Relaxed structures from a DFT study of these cases:
- a Si vacancy with added H near the interface of Si3N4 on Si(001)
- a Si vacancy near the interface of Si3N4 on Si(001)

They can include metastable forms and reference structures, such as a clean host or a free molecule. Learned potentials proposed many of the starting structures, and made any amorphous part.

A periodic cell (H19N72Si162, charge -2, net moment 1 μB), relaxed in r2SCAN:
253
Lattice="11.5491 0 0 0 11.5491 0 0.5542 0.4135 28.1478" pbc="T T T"
N 6.867 3.537 0.023
Si 6.571 8.953 0.041
N 11.408 5.034 0.076
N 6.57 10.64 0.124
H 0.125 5.992 0.268
N 4.043 3.941 0.454
N 4.167 0.228 0.573
Si 9.722 0.463 0.79
Si 9.931 4.569 0.974
Si 9.725 8.469 0.967
Si 2.485 3.471 1.137
Si 5.644 3.81 1.208
Si 2.557 11.529 1.239
Si 2.823 7.745 1.325
Si 5.657 11.424 1.412
Si 5.217 7.849 1.547
Si 9.974 2.383 2.21
Si 2.134 5.682 2.336
Si 9.778 6.401 2.369
Si 5.889 5.822 2.503
Si 9.638 10.216 2.472
Si 5.997 1.934 2.574
Si 2.173 9.655 2.581
Si 2.274 1.824 2.7
Si 5.725 9.693 2.932
Si 8.042 2.191 3.719
Si 0.195 6.082 3.691
Si 0.208 2.179 3.781
Si 7.879 6.072 3.762
Si 0.104 9.911 3.763
Si 3.972 5.796 3.885
Si 7.836 9.874 3.951
Si 4.151 1.957 4.054
Si 3.85 9.759 4.225
Si 0.19 4.142 5.106
Si 7.938 4.11 5.115
Si 0.174 7.95 5.132
Si 0.171 0.259 5.185
Si 7.9 0.303 5.217
Si 7.864 7.908 5.233
Si 4.053 3.957 5.303
Si 3.956 7.724 5.323
Si 4.011 0.152 5.494
Si 9.837 4.107 6.517
Si 9.821 7.885 6.545
Si 9.817 0.23 6.588
Si 2.067 4.068 6.564
Si 6.029 4.068 6.56
Si 2.02 7.878 6.611
Si 5.946 7.869 6.595
Si 2.015 0.24 6.683
Si 6.022 0.225 6.68
Si 9.821 2.203 7.912
Si 9.819 9.813 7.912
Si 2.043 2.192 7.985
Si 5.986 2.186 7.98
Si 2.053 5.97 7.966
Si 5.983 5.97 7.963
Si 9.823 5.99 7.955
Si 2.066 9.804 7.964
Si 5.988 9.792 7.963
Si 4.015 2.199 9.291
Si 7.922 2.202 9.315
Si 4.016 6.008 9.278
Si 7.893 5.985 9.336
Si 4.026 9.825 9.278
Si 7.918 9.793 9.307
Si 11.705 9.805 9.331
Si 11.691 2.205 9.351
Si 11.722 5.97 9.368
Si 4.028 0.221 10.576
Si 7.916 0.226 10.579
Si 11.719 0.229 10.617
Si 4.009 4.126 10.666
Si 7.874 4.098 10.749
Si 4.023 7.91 10.68
Si 7.895 7.895 10.721
Si 11.724 7.896 10.736
Si 11.739 4.092 10.782
Si 2.107 0.327 11.932
Si 5.98 0.331 11.878
Si 9.807 11.723 11.969
Si 2.158 4.104 12.124
Si 5.892 4.087 12.067
Si 9.803 4.064 12.121
Si 9.803 7.807 12.118
Si 2.118 7.962 12.096
Si 5.942 7.955 12.065
Si 5.6 2.131 13.34
Si 9.798 2.065 13.342
Si 9.801 9.793 13.341
Si 2.116 10 13.333
Si 5.954 10.007 13.272
Si 2.427 2.144 13.399
Si 5.927 6.025 13.46
Si 2.119 6.051 13.52
Si 9.811 5.917 13.613
Si 0.318 2.034 14.546
Si 7.7 2.012 14.476
Si 4.056 10.498 14.613
Si 7.856 9.779 14.655
Si 11.726 9.813 14.686
Si 4.046 6.446 14.845
Si 7.79 5.829 14.918
Si 11.798 5.909 14.995
Si 4.131 8.602 15.908
Si 7.817 11.735 15.931
H 4.066 5.495 15.997
Si 11.673 11.742 15.999
Si 7.805 3.689 16.077
Si 11.801 3.747 16.119
Si 7.768 7.875 16.099
Si 11.85 7.989 16.208
Si 4.021 0.622 16.398
Si 3.979 3.006 16.569
H 9.611 9.786 17.145
Si 9.802 3.155 17.23
Si 9.697 0.685 17.256
Si 9.739 8.292 17.272
Si 5.918 8.524 17.442
Si 2.357 8.682 17.388
Si 6.054 11.624 17.493
Si 1.964 11.732 17.47
Si 6.145 3.039 17.684
Si 1.857 3.123 17.802
N 6.13 10.052 18.267
N 2.074 10.189 18.311
N 2.769 7.402 18.513
N 6.467 1.415 18.562
N 1.456 1.503 18.566
H 6.289 6.498 18.559
N 5.641 7.28 18.633
N 9.805 3.959 18.864
N 6.656 4.248 18.94
H 11.59 7.126 18.877
H 6.9 10.002 18.947
N 1.359 4.417 18.962
N 4.03 5.054 19.431
Si 4.179 6.781 19.355
Si 9.881 11.138 19.402
Si 1.361 7.287 19.514
N 11.093 9.871 19.467
Si 9.797 8.685 19.588
Si 8.233 4.02 19.672
Si 11.334 4.185 19.749
Si 1.206 10.101 19.821
Si 0.672 1.281 20.119
N 8.696 10.029 20.091
Si 5.378 4.237 20.161
Si 2.489 4.84 20.241
Si 6.478 1.626 20.271
N 10.564 0.782 20.374
H 9.95 1.57 20.556
N 1.604 8.673 20.556
N 5.13 2.642 20.704
N 7.846 2.602 20.678
N 0.444 2.858 20.684
N 1.768 6.285 20.791
H 4.005 10.205 20.887
N 1.532 11.469 20.877
N 9.302 7.741 20.985
N 8.397 5.038 21.081
H 6.109 8.61 21.087
N 4.173 7.146 21.153
N 10.963 5.048 21.259
Si 2.587 7.679 21.51
N 6.02 0.522 21.561
N 5.792 5.05 21.647
H 6.523 5.746 21.555
Si 8.343 9.188 21.585
Si 9.606 6.13 21.664
N 3.099 4.336 21.807
N 6.618 9.173 21.768
N 3.991 10.37 21.895
Si 8.293 3.602 22.018
Si 11.246 3.485 22.056
Si 4.889 1.758 22.159
Si 4.302 5.67 22.179
Si 2.646 11.44 22.236
Si 5.704 10.536 22.31
N 3.172 1.54 22.374
N 9.781 2.809 22.432
H 11.604 8.711 22.423
Si 2.509 3.078 22.831
H 11.033 11.559 22.798
N 11.32 7.964 23.046
N 2.429 8.052 23.104
N 0.825 3.028 23.226
N 8.972 9.532 23.22
N 9.3 6.405 23.411
N 7.972 3.809 23.737
N 5.443 2.013 23.822
Si 9.826 8.077 23.813
N 2.113 10.815 23.826
N 10.904 11.515 23.81
N 8.227 0.936 23.865
Si 9.094 2.417 23.929
N 4.235 5.925 23.893
Si 1.115 7.412 23.918
N 6.057 10.798 24.021
N 1.368 5.77 24.075
H 4.452 7.905 24.243
Si 9.238 11.072 24.168
Si 2.678 9.22 24.31
Si 6.59 0.862 24.44
N 3.09 3.509 24.371
H 0.606 5.251 24.5
Si 8.401 5.327 24.479
Si 2.839 5.186 24.723
N 4.309 8.8 24.704
Si 11.979 2.727 24.842
Si 0.811 11.523 24.772
N 7.052 6.302 24.888
Si 5.506 5.63 25.003
N 10.272 2.494 25.098
Si 4.475 2.784 25.064
N 1.413 8.407 25.322
Si 5.56 9.753 25.3
N 1.297 1.473 25.536
N 10.105 8.386 25.546
N 5.247 4.131 25.785
N 11.951 4.074 25.898
N 8.821 10.828 25.851
N 9.129 4.893 26.015
N 11.903 10.697 26.145
N 6.583 0.997 26.188
N 3.933 1.723 26.315
Si 10.312 3.722 26.257
N 6.988 8.834 26.287
Si 11.674 9.02 26.256
Si 8.83 9.217 26.348
Si 6.771 7.071 26.442
N 2.821 5.331 26.468
N 4.753 10.566 26.535
N 5.195 6.514 26.558
Si 2.313 1.712 26.936
Si 5.044 0.626 27
H 4.033 10.034 27.005
Si 8.013 11.933 27.025
Si 1.424 4.574 27.146
Si 4.446 5.058 27.057
H 10.272 3.272 27.645
Si 8.593 5.089 27.681
N 7.791 6.583 27.691
Si 12.008 11.068 27.821
N 9.045 1.331 27.888
N 2.065 3.182 27.93
H 2.999 8.349 28.042
N 11.614 9.237 28.026
N 2.047 11.881 27.995
H 7.757 2.982 28.117
H 8.381 7.316 28.075
N 8.852 8.998 28.059

A periodic cell (H19N72Si162, charge -3), relaxed in r2SCAN:
253
Lattice="11.5491 0 0 0 11.5491 0 0.5542 0.4135 28.1478" pbc="T T T"
N 6.866 3.537 0.021
Si 6.571 8.951 0.043
N 11.406 5.033 0.07
N 6.568 10.639 0.121
H 0.134 5.985 0.278
N 4.042 3.94 0.45
N 4.166 0.227 0.567
Si 9.721 0.462 0.792
Si 9.931 4.568 0.974
Si 9.725 8.468 0.967
Si 2.484 3.472 1.136
Si 5.643 3.809 1.208
Si 2.556 11.53 1.238
Si 2.822 7.747 1.327
Si 5.655 11.424 1.41
Si 5.216 7.848 1.547
Si 9.972 2.382 2.212
Si 2.133 5.683 2.337
Si 9.777 6.4 2.37
Si 5.888 5.82 2.504
Si 9.637 10.215 2.471
Si 5.994 1.933 2.574
Si 2.171 9.657 2.582
Si 2.271 1.825 2.699
Si 5.723 9.694 2.93
Si 8.037 2.191 3.721
Si 0.194 6.08 3.695
Si 0.206 2.179 3.784
Si 7.876 6.071 3.765
Si 0.103 9.911 3.767
Si 3.97 5.796 3.888
Si 7.832 9.874 3.949
Si 4.147 1.957 4.055
Si 3.848 9.758 4.227
Si 0.188 4.141 5.112
Si 7.934 4.109 5.12
Si 0.171 7.95 5.137
Si 0.168 0.259 5.192
Si 7.896 0.302 5.221
Si 7.858 7.908 5.235
Si 4.049 3.956 5.307
Si 3.952 7.724 5.329
Si 4.008 0.152 5.497
Si 9.833 4.106 6.523
Si 9.813 7.885 6.544
Si 9.811 0.231 6.594
Si 2.064 4.065 6.573
Si 6.025 4.066 6.567
Si 2.017 7.877 6.62
Si 5.941 7.867 6.604
Si 2.013 0.24 6.69
Si 6.018 0.224 6.686
Si 9.815 2.203 7.923
Si 9.809 9.809 7.912
Si 2.042 2.19 7.996
Si 5.979 2.184 7.989
Si 2.05 5.967 7.976
Si 5.975 5.966 7.973
Si 9.815 5.994 7.953
Si 2.063 9.805 7.975
Si 5.981 9.792 7.973
Si 4.011 2.196 9.309
Si 7.916 2.202 9.326
Si 4.011 5.994 9.298
Si 7.889 5.979 9.342
Si 4.022 9.834 9.298
Si 7.913 9.796 9.314
Si 11.694 9.806 9.332
Si 11.685 2.203 9.36
Si 11.712 5.968 9.368
Si 4.019 0.229 10.609
Si 7.897 0.226 10.592
Si 11.715 0.221 10.623
Si 4.001 4.112 10.697
Si 4.018 7.908 10.685
Si 7.889 7.894 10.723
Si 11.718 7.894 10.735
Si 7.861 4.098 10.764
Si 11.739 4.096 10.788
Si 5.976 0.368 11.912
Si 9.799 0.184 11.97
Si 2.083 0.362 11.951
Si 2.14 4.06 12.146
Si 5.891 4.055 12.094
Si 9.8 4.053 12.122
Si 9.799 7.807 12.12
Si 2.11 7.961 12.098
Si 5.937 7.953 12.071
Si 9.797 9.798 13.337
Si 2.109 10.01 13.321
Si 5.954 10.014 13.268
Si 5.577 2.132 13.432
Si 9.804 2.064 13.364
Si 2.459 2.131 13.476
Si 2.11 6.039 13.508
Si 5.921 6.015 13.46
Si 9.807 5.912 13.609
Si 7.72 2.014 14.447
Si 0.313 2.033 14.511
Si 4.051 10.508 14.603
Si 7.854 9.783 14.654
Si 11.725 9.818 14.682
Si 4.035 6.446 14.837
Si 7.786 5.822 14.916
Si 11.795 5.905 14.992
Si 4.127 8.607 15.893
Si 7.819 11.745 15.921
H 4.048 5.511 16.002
Si 11.677 11.753 15.987
Si 7.811 3.677 16.066
Si 11.801 3.736 16.103
Si 7.767 7.873 16.091
Si 11.847 7.989 16.2
Si 4.026 0.625 16.386
Si 4.002 3.006 16.534
Si 9.7 0.684 17.247
Si 9.805 3.152 17.22
H 9.607 9.787 17.158
Si 9.737 8.292 17.267
Si 5.916 8.525 17.428
Si 2.356 8.683 17.377
Si 6.055 11.626 17.482
Si 1.97 11.735 17.456
Si 6.148 3.033 17.673
Si 1.866 3.126 17.78
N 6.13 10.052 18.259
N 2.077 10.19 18.305
H 6.29 6.5 18.547
N 2.772 7.404 18.509
N 6.481 1.407 18.561
N 1.463 1.506 18.559
N 5.643 7.283 18.627
N 9.809 3.957 18.862
N 6.662 4.247 18.935
H 11.591 7.127 18.876
H 6.906 10 18.929
N 1.362 4.419 18.954
Si 4.182 6.782 19.346
N 4.034 5.056 19.428
Si 9.884 11.14 19.389
Si 1.365 7.288 19.506
N 11.096 9.87 19.468
Si 9.801 8.685 19.581
Si 8.237 4.019 19.664
Si 11.338 4.184 19.739
Si 1.21 10.101 19.811
Si 0.676 1.283 20.105
Si 5.382 4.234 20.149
N 8.7 10.029 20.09
Si 2.491 4.84 20.23
Si 6.484 1.624 20.263
N 10.569 0.781 20.37
H 9.956 1.572 20.536
N 1.607 8.674 20.553
N 5.134 2.641 20.699
N 7.849 2.603 20.677
N 0.448 2.858 20.678
N 1.772 6.286 20.785
H 4.006 10.198 20.884
N 1.536 11.47 20.87
N 9.307 7.742 20.986
N 8.399 5.039 21.077
N 4.176 7.147 21.149
H 6.117 8.618 21.075
N 10.966 5.048 21.254
H 6.524 5.743 21.547
Si 2.589 7.678 21.503
N 6.025 0.523 21.56
N 5.794 5.046 21.64
Si 8.348 9.189 21.578
Si 9.608 6.128 21.658
N 3.099 4.337 21.801
N 6.622 9.173 21.766
N 3.994 10.37 21.892
Si 11.249 3.485 22.047
Si 8.295 3.603 22.012
Si 4.893 1.759 22.152
Si 4.304 5.668 22.169
Si 2.647 11.44 22.227
Si 5.707 10.537 22.305
N 3.176 1.539 22.37
N 9.784 2.812 22.43
H 11.604 8.697 22.402
Si 2.51 3.078 22.823
H 11.033 11.562 22.793
N 11.322 7.967 23.046
N 2.431 8.052 23.098
N 0.826 3.028 23.22
N 8.973 9.532 23.218
N 9.302 6.404 23.409
N 7.973 3.809 23.734
N 5.445 2.013 23.818
Si 9.827 8.077 23.808
N 2.115 10.815 23.821
N 10.905 11.515 23.806
N 8.229 0.936 23.863
Si 9.096 2.418 23.923
N 4.237 5.923 23.887
Si 1.117 7.414 23.913
N 6.059 10.797 24.018
N 1.37 5.771 24.072
H 4.454 7.906 24.235
Si 9.239 11.071 24.165
Si 2.68 9.221 24.303
Si 6.591 0.862 24.436
N 3.091 3.509 24.364
H 0.607 5.252 24.496
Si 8.403 5.326 24.475
Si 2.841 5.185 24.716
N 4.311 8.799 24.699
Si 11.98 2.727 24.836
Si 0.813 11.523 24.767
N 7.053 6.299 24.884
Si 5.506 5.628 24.997
N 10.274 2.494 25.094
Si 4.476 2.783 25.058
N 1.415 8.408 25.318
Si 5.562 9.752 25.296
N 1.298 1.473 25.531
N 10.106 8.386 25.542
N 5.247 4.13 25.78
N 8.822 10.827 25.848
N 11.951 4.074 25.893
N 9.129 4.891 26.013
N 11.904 10.698 26.141
N 6.584 0.996 26.184
N 3.933 1.721 26.309
Si 10.313 3.721 26.253
N 6.988 8.833 26.282
Si 11.676 9.02 26.252
Si 8.83 9.215 26.345
Si 6.771 7.07 26.438
N 2.821 5.33 26.462
N 4.753 10.566 26.529
N 5.196 6.513 26.552
Si 2.314 1.712 26.932
Si 5.045 0.625 26.997
H 4.038 10.031 27.004
Si 8.013 11.932 27.023
Si 1.425 4.574 27.142
Si 4.447 5.057 27.053
H 10.274 3.269 27.641
Si 8.594 5.088 27.68
N 7.792 6.582 27.685
Si 12.007 11.069 27.818
N 9.046 1.329 27.885
N 2.066 3.182 27.924
H 2.998 8.351 28.042
N 11.613 9.238 28.021
N 2.047 11.881 27.99
H 7.757 2.982 28.118
H 8.379 7.315 28.074
N 8.852 8.997 28.056

A periodic cell (H19N72Si162, charge +3), relaxed in HSE06:
253
Lattice="11.5491 0 0 0 11.5491 0 0.5542 0.4135 28.1478" pbc="T T T"
N 6.871 3.53 0.027
N 11.415 5.017 0.107
Si 6.57 8.951 0.055
N 6.55 10.638 0.122
H 0.09 5.991 0.266
N 4.052 3.945 0.462
N 4.159 0.226 0.576
Si 9.716 0.451 0.811
Si 9.936 4.544 0.989
Si 9.73 8.467 0.971
Si 2.499 3.466 1.148
Si 5.652 3.795 1.212
Si 2.554 11.52 1.242
Si 2.825 7.718 1.338
Si 5.644 11.409 1.418
Si 5.218 7.824 1.556
Si 9.974 2.356 2.222
Si 2.135 5.651 2.336
Si 9.78 6.382 2.372
Si 5.895 5.796 2.505
Si 9.64 10.195 2.49
Si 5.998 1.908 2.574
Si 2.172 9.63 2.579
Si 2.277 1.802 2.704
Si 5.723 9.668 2.935
Si 8.043 2.138 3.719
Si 0.196 6.031 3.687
Si 0.208 2.127 3.785
Si 7.882 6.027 3.759
Si 0.106 9.859 3.77
Si 3.973 5.749 3.874
Si 7.835 9.823 3.956
Si 4.155 1.909 4.052
Si 3.844 9.713 4.223
Si 0.189 4.088 5.097
Si 7.934 4.057 5.101
Si 0.175 7.889 5.131
Si 0.17 0.201 5.189
Si 7.902 0.248 5.22
Si 7.859 7.849 5.233
Si 4.052 3.905 5.288
Si 3.953 7.668 5.304
Si 4.01 0.1 5.491
Si 2.068 4 6.545
Si 6.026 4 6.54
Si 9.832 4.03 6.494
Si 9.817 7.793 6.538
Si 9.815 0.149 6.596
Si 2.026 7.804 6.6
Si 5.933 7.796 6.582
Si 2.015 0.172 6.681
Si 6.02 0.155 6.675
Si 9.815 2.136 7.896
Si 2.059 5.888 7.948
Si 5.969 5.889 7.943
Si 9.817 5.887 7.946
Si 2.069 9.725 7.949
Si 5.976 9.712 7.946
Si 9.81 9.706 7.906
Si 2.042 2.127 7.969
Si 5.98 2.12 7.961
Si 4.012 2.118 9.273
Si 7.912 2.131 9.292
Si 11.687 2.132 9.326
Si 4.013 5.9 9.27
Si 7.875 5.881 9.31
Si 11.729 5.862 9.341
Si 4.022 9.719 9.271
Si 7.897 9.669 9.292
Si 11.707 9.678 9.308
Si 4.019 11.681 10.543
Si 7.932 11.679 10.506
Si 11.679 11.675 10.534
Si 4.001 4.019 10.68
Si 7.842 4.011 10.746
Si 4.019 7.789 10.667
Si 7.875 7.76 10.711
Si 11.731 7.761 10.722
Si 11.75 4.003 10.779
Si 2.052 11.672 11.832
Si 6.006 11.68 11.796
Si 9.797 11.645 11.916
Si 5.858 3.996 12.113
Si 9.79 4.056 12.071
Si 5.917 7.738 12.065
Si 9.799 7.735 12.074
Si 2.13 7.75 12.089
Si 2.169 3.997 12.158
Si 9.787 2.039 13.217
Si 2.083 9.802 13.225
Si 5.994 9.801 13.168
Si 2.16 1.927 13.315
Si 5.866 1.934 13.277
Si 9.804 9.729 13.288
Si 2.154 5.895 13.635
Si 5.857 5.873 13.601
Si 9.796 5.893 13.585
Si 4.062 10.266 14.379
Si 7.837 2.025 14.496
Si 11.721 2.053 14.523
Si 4.026 1.155 14.59
Si 7.865 9.667 14.599
Si 11.73 9.716 14.629
Si 7.808 5.837 14.92
Si 11.753 5.924 14.978
Si 4.016 6.129 15.177
Si 7.983 11.675 15.787
Si 11.559 11.714 15.833
Si 4.107 8.512 15.926
H 4.044 1.638 16.025
Si 7.843 3.729 16.067
Si 11.709 3.789 16.071
Si 7.803 7.868 16.137
Si 11.809 7.988 16.228
H 9.619 9.851 17.132
Si 9.724 0.689 17.319
Si 9.788 3.161 17.292
Si 9.742 8.363 17.329
Si 2.306 8.741 17.339
Si 3.972 4.331 17.449
Si 5.929 8.58 17.389
Si 1.583 0.265 17.501
Si 6.583 11.697 17.578
Si 6.202 3.243 17.696
Si 1.73 3.346 17.768
N 6.127 10.189 18.164
N 2.031 10.34 18.217
N 6.411 1.553 18.508
N 1.479 1.66 18.501
N 2.757 7.478 18.475
N 5.604 7.479 18.688
N 9.799 4.002 18.879
N 1.268 4.57 18.945
H 11.585 7.258 18.864
N 6.695 4.352 18.968
H 6.432 7.05 19.085
N 4.005 5.082 19.231
H 6.046 10.098 19.175
Si 4.154 6.909 19.355
Si 1.358 7.388 19.501
N 11.14 9.919 19.472
Si 9.934 11.176 19.478
Si 9.811 8.748 19.647
Si 8.251 4.092 19.717
Si 11.29 4.274 19.791
Si 1.238 10.199 19.837
Si 0.742 1.398 20.148
Si 5.4 4.287 20.173
N 8.769 10.114 20.171
N 10.644 0.907 20.29
Si 6.468 1.709 20.294
Si 2.401 4.919 20.258
N 1.703 8.772 20.5
H 10.026 1.648 20.607
N 5.113 2.701 20.675
N 7.849 2.657 20.661
N 0.519 2.977 20.687
N 1.744 6.38 20.776
N 1.594 11.573 20.838
H 4.023 10.339 20.883
N 9.277 7.782 20.99
N 8.404 5.081 21.118
N 4.149 7.15 21.115
N 10.952 5.105 21.285
H 6.058 8.519 21.316
N 6.011 0.577 21.524
Si 2.587 7.755 21.519
N 5.76 5.143 21.591
H 6.563 5.757 21.562
Si 8.35 9.234 21.635
N 3.12 4.398 21.739
Si 9.604 6.193 21.722
N 6.618 9.263 21.72
N 4.003 10.434 21.896
Si 8.336 3.624 22.04
Si 11.264 3.54 22.086
Si 4.897 1.804 22.178
Si 4.288 5.716 22.205
N 3.183 1.606 22.344
Si 5.71 10.594 22.336
Si 2.669 11.5 22.273
N 9.811 2.799 22.394
H 11.601 8.823 22.564
Si 2.525 3.136 22.825
H 11.032 11.578 22.82
N 11.316 7.972 23.035
N 2.429 8.102 23.098
N 0.852 3.081 23.222
N 8.985 9.554 23.24
N 9.303 6.441 23.439
N 8.019 3.826 23.728
N 5.459 2.043 23.814
N 2.107 10.858 23.812
N 10.903 11.539 23.827
N 8.241 0.961 23.867
Si 9.13 2.423 23.929
N 4.246 5.963 23.893
Si 1.122 7.442 23.93
Si 9.838 8.103 23.854
N 6.07 10.84 24.024
N 1.394 5.801 24.075
Si 9.243 11.095 24.204
N 3.125 3.555 24.34
H 4.444 7.929 24.265
Si 2.683 9.267 24.325
Si 6.609 0.895 24.468
H 0.647 5.293 24.547
Si 8.414 5.344 24.514
N 4.32 8.85 24.672
Si 2.854 5.218 24.753
Si 0.809 11.562 24.794
Si 12.016 2.769 24.853
N 7.06 6.311 24.893
Si 5.513 5.657 25.025
N 10.313 2.541 25.074
Si 4.484 2.804 25.076
N 1.413 8.456 25.307
Si 5.578 9.776 25.313
N 1.323 1.505 25.528
N 10.114 8.423 25.558
N 5.244 4.157 25.781
N 11.976 4.116 25.896
N 8.809 10.846 25.863
N 9.141 4.901 26.027
N 6.587 1.023 26.199
N 11.907 10.73 26.156
N 3.94 1.739 26.309
Si 10.339 3.746 26.267
N 6.992 8.847 26.284
Si 11.677 9.056 26.269
Si 8.828 9.237 26.368
N 2.832 5.348 26.483
Si 6.781 7.085 26.457
N 4.75 10.589 26.523
N 5.2 6.531 26.556
Si 5.048 0.639 27.011
Si 2.326 1.724 26.953
H 4.063 10.042 27.022
Si 4.456 5.072 27.076
Si 8.008 11.944 27.052
Si 1.438 4.584 27.171
H 10.298 3.243 27.64
Si 8.593 5.086 27.699
N 7.799 6.587 27.698
Si 12.007 11.084 27.84
N 9.047 1.329 27.91
N 2.082 3.19 27.935
N 11.613 9.256 28.026
N 2.044 11.894 27.999
H 7.772 2.98 28.125
H 8.388 7.318 28.085
H 3.005 8.317 28.054
N 8.85 9.003 28.069
